Computed values

## rutile SnO2, Cr substitutional on Sn (CrSn), charge -1, spin 3/2, about D2h symmetry, nucleus: Sn with 6 O at 2.04 to 2.09 Å, 3.68 Å from the atom with the most spin, mean of 4 alike
DD-PBE0 on HSE06 geometries results
remark: the isotropic part lacks core polarization
isotropic ¹¹⁹Sn hyperfine coupling a: -19.0 MHz
axial ¹¹⁹Sn hyperfine coupling b (A∥ = a + 2b): -1.08 MHz